Calculated properties

At the RPBE on rescaled rev-vdW-DF2 geometries level, a layer of atomic O on the Si/Ti-terminated C54-TiSi2(131) surface (axes a < b < c, 9.5 O atoms/nm²) (remark: the same calculation in rev-vdW-DF2 missed its lab check on pure metals) shows an average adsorption energy per O atom relative to H2O(g) − H2(g), negative if exothermic of -1.18 eV.